[PBE0] InB4NAs4 in R3m, -2.4% biaxial strain in the (10-10) plane: calculated direct gap E_g,dir = 1.762 eV, total energy per atom referenced to zero strain = 18.44 meV per atom, average in-plane normal stress (+ tensile, − compressive) = -9.108 GPa
[r2SCAN0] Ba4BiTeSBr in I-4m2: calculated direct gap E_g,dir = 1.966 eV